vdW-DF-C09 predicts that a Cd substitutional on Ga (Cd_Ga) in InGaO3 [P6_3/mmc] (1-in-6 replacement) (remark: doubtful: it includes the strain energy of another functional's geometry) has an energy of substitution of 3.72 eV.
DFT-LDA gives stibnite-type bismuth sulphide a mh* (harmonic average over directions) of 1.269 m₀.
DFT-LDA gives ScInSe3 [P3m1] a mh* (harmonic average over directions) of 0.365 m₀.
GGA-PBEsol predicts that a (001) slab of ST12 germanium (d_slab = 10.5 Å, hydrogen termination) has a surface energy referenced to the bulk and molecular H2 of 0.509 J/m^2.